| formula | system | functional | remark | reaction energy per molecule (from the uncoated surface and the gas, negative if favourable) [eV] |
|---|---|---|---|---|
| (111) face of bare aluminum | ordered monolayer of the phosphonic acid C6H6F9O3P (R-PO(OH)2 → RPO3H* + ½ H2, R = 1H,1H,2H,2H-perfluorohexyl), 2.9 molecules per square nanometre, with 1 in the computational cell | r2SCAN+rVV10 on rev-vdW-DF2 geometries | not checked against measurements; a thicker slab binds a little more weakly | -2.86 |